When gaseous NbF5(py)⁺ (doublet, cation of: pentafluoro(pyridine)niobium) is calculated with ωB97X-D3(BJ), the zero-point energy is 2.742 eV.
We ran r2SCAN meta-GGA on an In atom (with a share of the trapped electrons; neighbours O at 2.10, 2.15, 2.24 and 2.41 Å; nearest metal In at 2.81 Å; 2.6 Å from the defect) at interstitial H (charge -1; as a hydroxyl; nearest metals Ga at 2.4 Å, In at 2.5 Å, In at 2.6 Å, In at 2.6 Å and In at 2.9 Å) in amorphous In-Ga-O with In:Ga = 2:1 (remark: a learned potential made the glass; it may ionize in a larger cell; metals trap two of the electrons, and in HSE06 such forms are almost never as stable as charge +1) and found that its number of s electrons gained within the atom's sphere on introducing the defect is 0.14.
When one impact of a neutral 25 eV Ar atom on p(2×2) asymmetric-dimer model of clean Si(100) (incident at 75° from the normal, on a line that passes 0.90 Å from Si at the top and 1.96 Å from Si 0.7 Å below the top, slab at 0 K) is calculated with RPBE on r²SCAN geometries (remark: not checked against measurements; one trajectory, not a mean; too near zero to tell its sign), the E(relaxed slab) + E(departed species at rest) − E(initial slab) − E(free projectile) is 0.41 eV.
We ran detailed balance with unit sticking on optB88-vdW//rev-vdW-DF2 on Hacac on Ir(100) (Hacac: acetylacetone (enol)) (remark: the same calculation in rev-vdW-DF2 missed its lab check on binding energies) and found that its log10 of the rate constant for desorption in s⁻¹ at 200 °C is -2.9, its log10 of the rate constant for desorption in s⁻¹ at 300 °C is 1.1 and its log10 of the rate constant for desorption in s⁻¹ at 400 °C is 3.9.
We ran rev-vdW-DF2 on the reaction CH3CH2OH* → CH2CH2OH* + H* on Rh(111) precovered with 3.0 CH2CHCH2 per nm² (1.01 nm² cell) (remark: not checked against measurements) and found that its reaction energy for separately adsorbed reactants and products is 0.21 eV.
We ran HSE06 hybrid DFT on the O interstitial near the interfaces of a HfO2/SiO2/Si(110) gate stack (4.0 Å into the amorphous HfO2 from interface 3, the second interface of SiO2 with HfO2, bonded to 2 Hf + 1 O at charge 0, bonded to 3 Hf at charge -2) (remark: one site in one model) and found that its M_tot (spin) for charge state 0 is 0.00 μ_B, its shortest bond distance from the O atom, to a neighboring O, charge state 0 is 1.457 Å and its IAO charge on the oxygen atom (q = 0) is -0.46 e.
When a surface Hf atom (bonded to 5 O, and to O of the adsorbate; 1.4 Å below the adsorbate-free surface's top heavy atom) beside reacted CoCp(CO)2 (turned into C7H7CoNO2 (with NH2 from the slab, on Hf)) on aminated monoclinic HfO2(001) with 3.8 × 10¹⁴ cm⁻² bridging NH2 and 3.8 × 10¹⁴ cm⁻² bridging OH (coverage 0.95 per nm²) is calculated with PBEsol ΔSCF on r²SCAN+rVV10 geometries (remark: its lab check passed, but had no case like this; the surface is metastable, as it has a lower form; other products may be lower; less sure, as electrons probably drifted into a level that the hole pulls down; less sure for a transition metal in a compound), the ΔEB(Hf 4f7/2) relative to the substrate line is 0.00 eV.
When the gas-phase insertion Al(CH3CH(CH3)O)(CH3)2 + SiHCl → Al(CH3CH(CH3)O)(SiHClCH3)(CH3) is calculated with ωB97X-D3(BJ), the S(products) − S(reactants) at 298 K and 1 bar is -189.9 J/(mol K) and the ZPE correction to ΔH_rxn is 14.0 kJ/mol.
We ran PBE0-D3(BJ)//ωB97X-D3(BJ) on the gas-phase oxidative addition Pt(CH3)2 + H2S → PtH(CH3)2(SH) (remark: the same calculation in ωB97M-V missed its lab check on transition metals' reaction enthalpies; a species has a lower, rearranged form; the path may end in a higher isomer of the product) and found that its molar reaction enthalpy ΔrH at T = 298 K is -69.7 kJ/mol.
When Hf-on-Si substitution near the interface between an orthorhombic Hf0.5Zr0.5O2(100) overlayer and amorphous SiO2 (2.1 Å into the amorphous SiO2 from interface 2, at a site bonded to 4 O) is calculated with r2SCAN meta-GGA (remark: one site in one model; a metastable level in HSE06; includes a wider rearrangement of the stack; involves a charge at which the stack's own anions bond to each other; not converged with the cell's size; its depth differs with its charge; the same calculation in HSE06 missed its lab check), the Et − EV (+3/+2, o-Hf0.5Zr0.5O2) is 0.43 eV and the Et − EV (+2/+1, o-Hf0.5Zr0.5O2) is 0.98 eV.
When the dissociation of adsorbed Ni(CO)2 into adsorbed Ni(CO) and CO on the Al-terminated NiAl(100) surface is calculated with harmonic transition-state theory on RPBE//rev-vdW-DF2, the base-10 logarithm of the forward reaction rate constant in s⁻¹ at 200 °C is 5.2, the base-10 logarithm of the forward reaction rate constant in s⁻¹ at 300 °C is 6.6, the base-10 logarithm of the forward reaction rate constant in s⁻¹ at 400 °C is 7.5 and the log10 kb (s⁻¹ per site, unit coverages) at 300 °C is 8.3.
When the reaction CoH(PF3)4* → CoH(PF3)3* + PF3* on Co(0001) is calculated with harmonic transition-state theory on r²SCAN+rVV10//rev-vdW-DF2 (remark: the same calculation in rev-vdW-DF2 missed its lab check on barriers; it probably has a faster way to split; the saddle is mainly another motion than the bond's breaking), the base-10 logarithm of the forward reaction rate constant in s⁻¹ at 200 °C is 7.1, the base-10 logarithm of the forward reaction rate constant in s⁻¹ at 300 °C is 7.9, the base-10 logarithm of the forward reaction rate constant in s⁻¹ at 400 °C is 8.6, the log10 kb (s⁻¹ per site, unit coverages) at 300 °C is -12.9 and the log10 of the reaction probability per incident gas molecule at 300 °C is -3.4.
When HfS2 (P-3m1) with Cl replacing 1.04% of the S atoms, i.e. 3.1×10²⁰ Cl atoms per cm³ (bulk layered crystal, periodic array of neutral dopants, at the undoped r2SCAN+rVV10 lattice, no spin-orbit coupling) is calculated with LAK on r²SCAN+rVV10 geometries (remark: not checked against measurements), the penetration of the Fermi level into the rigid conduction band of the undoped host filled with as many electrons is 0.072 eV and the rigid-band density of states at the Fermi level of the undoped host at the same electron concentration is 7.1e+21 per eV per cm³.
We ran harmonic transition-state theory on RPBE//rev-vdW-DF2 on the reaction Si3H8* → SiH3SiH2* + SiH3* on Si-terminated Mo3Si(110) precovered with 5.9 I per nm² (1.35 nm² cell) (remark: it may split as it lands; the layer rearranges into a higher form than its reference, and a lower one may exist; no saddle, and the path may rise further; the reactant is unbound in this method, so this means little) and found that its base-10 logarithm of the forward reaction rate constant in s⁻¹ at 200 °C is -19.9, its base-10 logarithm of the forward reaction rate constant in s⁻¹ at 300 °C is -14.8 and its base-10 logarithm of the forward reaction rate constant in s⁻¹ at 400 °C is -11.2.
We ran PBEsol on HSE06 geometries on Y_La-Y_La in A-type La2O3 (charge +1, spin 1/2, about Cs symmetry, nucleus: La with 7 O at 2.35 to 2.74 Å, 4.76 Å from the atom with the most spin) and found that its ∫(ρ↑ − ρ↓) dV over the atom's Voronoi cell is 0.005 electrons.
We ran HSE06 hybrid DFT on Nb migration by the vacancy mechanism in rutile SnO2 (space group P42/mnm) (path: the lowest for long-range travel along one line, on Sn's site, paired with a vacancy of Sn, charge -3) (remark: not checked against measurements) and found that its lowest eigenvalue of the saddle-point elastic dipole tensor relative to the orientation-averaged ground state (positive for lattice expansion) is -9.8 eV, its middle eigenvalue of ΔP = P_saddle − ⟨P_ground state⟩, with ⟨ ⟩ the average over orientations (positive for lattice expansion) is -2.6 eV and its maximum eigenvalue of the elastic dipole difference P_saddle − ⟨Pgs⟩, with ⟨ ⟩ the average over orientations (positive = expansive) is 19.5 eV.
We ran harmonic transition-state theory on RPBE//rev-vdW-DF2 on the elementary step CH2C(O)CHC(O)O* + O* → CHC(O)CHC(O)O* + OH* on Pt(111) and found that its log10 k_fwd (s⁻¹ per site, unit coverages) at 200 °C is -2.6, its log10 k_fwd (s⁻¹ per site, unit coverages) at 300 °C is 0.2, its log10 k_fwd (s⁻¹ per site, unit coverages) at 400 °C is 2.1 and its log10 kb (s⁻¹ per site, unit coverages) at 300 °C is 2.8.
When the reaction Ta-O + CH3OH → Ta-OCH3 + H-O of one molecule with one Ta-O bond in amorphous Ta2O5 (lowest found in a search over such bonds) is calculated with rev-vdW-DF2 on r²SCAN+rVV10 geometries (remark: barely checked against measurements; a learned potential made the glass; probably about 0.2 eV too low, to judge by coupled cluster on molecules; the search is unsure in glasses with a metal; the attacked bond doesn't fully break), the ETS (vs. free gas + empty glass) is 0.39 eV.
We ran r2SCAN meta-GGA on a Zn atom (bonded to 4 O; 3.29 Å from the defect) at an O vacancy (charge +2; the missing O was bonded to 4 In; nearest metals In at 2.2 Å, In at 2.4 Å, In at 2.5 Å, In at 2.8 Å and Zn at 3.3 Å) in amorphous In-Ga-Zn oxide (In:Ga:Zn = 3:1:1) (remark: such values missed their lab check; a learned potential made the glass; includes a lasting rearrangement of the glass) and found that its ⁶⁷Zn NMR quadrupolar coupling parameter C_Q is -13.1 MHz and its EFG asymmetry parameter η is 0.77.
When Tc on Zr's site in monoclinic ZrO2 (space group P21/c) (charge -1, spin 1, about C1 symmetry, nucleus: O with 1 Tc at 2.00 Å and 2 Zr at 2.06 to 2.10 Å, 2.0 Å from the atom with the most spin) is calculated with HSE06 hybrid DFT, the ¹⁷O Fermi contact term is -1.21 MHz, the ¹⁷O anisotropic HFCC A_aniso (A∥ = A_iso + 2A_aniso) is -3.21 MHz, the CQ(¹⁷O) is -2.33 MHz, the EFG asymmetry parameter η is 0.53, the ∫(ρ↑ − ρ↓) dV over the atom's Voronoi cell is 0.068 electrons and the PAW-sphere p spin population of the atom is 0.030 electrons.
We ran HSE06 ΔSCF on r²SCAN+rVV10 geometries on a C atom (bonded to H, C and N; 1.2 Å above the adsorbate-free surface's top heavy atom) of intact adsorbed imidazole on hydroxylated (001) face of anatase-phase TiO2 bearing 4.7 terminal OH groups per square nanometer (coverage 0.78 per nm²) (remark: not checked against measurements; the real surface's full reconstruction is left out) and found that its core-level C 1s binding-energy shift (relative to C bonded to H, C and N in gaseous imidazole, 1.37 and 1.37 Å from its heavy neighbours) is 0.35 eV.
When SiMe4 adsorbed on bare β-Si3N4(0001) (coverage 0.67 per nm², intact) is calculated with r²SCAN+rVV10 (remark: the surface is metastable, as it has a lower form; at best metastable, as a reacted form is lower in r2SCAN+rVV10), the net Bader charge of the adsorbate is 0.05 e and the adsorption-induced vacuum level shift is -0.99 eV.
When ZnO in the P63mc structure containing 5.9×10²⁰ vanadium impurities per cubic centimeter on 1.39% of the zinc lattice positions (periodic array of neutral dopants, at the undoped r2SCAN lattice, no spin-orbit coupling) is calculated with TASK on r²SCAN geometries (remark: not checked against measurements), the shift due to doping of the lowest-energy majority-spin level arising from the splitting of the valence band maximum (VBM) is -0.293 eV, the spectral weight of the lowest majority-spin VBM-derived level is 12 %, the dopant-induced shift ΔE of the second-lowest sublevel of the majority-spin valence-band edge is 0.013 eV and the majority-spin spectral weight of the second-lowest level of the split valence band edge is 82 %.
When an O vacancy with added H near the interface of SiO2 on GaN(1-100) (0.7 Å into the amorphous SiO2 from interface 1) is calculated with HSE06 hybrid DFT (remark: one site in one model; the passivant doesn't stay bonded at the defect; its depth differs with its charge; this method missed its lab check), the isotropic hyperfine coupling constant A_iso of the 69Ga nucleus with the most spin density, charge state +2 is 3794.0 MHz.